DFT results

La<sub>2</sub>Sc<sub>8</sub>AlInN<sub>12</sub> (C2/m) by DFT (LDA) (remark: doubtful: it includes the strain energy of another functional's geometry) → energy relative to the composition-weighted average of LaSc<sub>4</sub>InN<sub>6</sub> and LaSc<sub>4</sub>AlN<sub>6</sub> in their C2/m forms 2.307 meV per atom